Calculated properties

r²SCAN gives ZnZr3C in Pm-3m a mean surface energy of the equilibrium morphology of 1.90 J/m2, a largest {hkl} Wulff area fraction of 60 %, an ECS flatness of 1, an elongation of the Wulff polyhedron of 1, a Wulff crystal sphericity of 0.93 and an energy of formation of a 5 nm nanocrystal of -0.213 eV per atom.
r²SCAN gives Bi5In4Ba5 in P4nc (remark: with most of the surface rearranged) a mean surface energy of the equilibrium morphology of 0.47 J/m2, a largest {hkl} Wulff area fraction of 28 %, an ECS flatness of 1.15, an elongation of the Wulff polyhedron of 1, a Wulff crystal sphericity of 0.97 and an energy of formation of a 5 nm nanocrystal of -0.709 eV per atom.
r²SCAN gives CrB-type tantalum monoboride (face: (0 1 0)) a mean surface energy of the equilibrium morphology of 3.47 J/m2, a largest {hkl} Wulff area fraction of 41 %, an ECS flatness of 1.03, an elongation of the Wulff polyhedron of 1.07, a Wulff crystal sphericity of 0.95 and an energy of formation of a 5 nm nanocrystal of -0.577 eV per atom.
GGA-PBEsol predicts that HfCaSb2 in R-3m has a mean surface energy of the equilibrium morphology of 0.58 J/m2, a largest {hkl} Wulff area fraction of 99 %, an ECS flatness of 1, an elongation of the Wulff polyhedron of 1.07, a Wulff crystal sphericity of 0.81 and an energy of formation of a 5 nm nanocrystal of -0.613 eV per atom.